monoclinic C10H17BN4O5 in P21 / r2SCAN+rVV10 / per-atom electron population of the occupied O(2p) states 4.7 / VBM-referenced center of mass of the occupied O 2p partial DOS -3.40 eV / per-atom electron population of the occupied N(2p) states 3.6 / VBM-referenced center of mass of the occupied N 2p partial DOS -4.64 eV
Li2AgOsCl8 in P-1 / r2SCAN+rVV10 / net spin moment 0.00 μ_B/atom
MgNiGa5 in P4/mmm / r2SCAN meta-GGA / volume per atom 16.2 Å³ per atom
C13H14AgClN2O4S2 in P-1 / r2SCAN+rVV10 / splitting of the top two valence bands 0.05 eV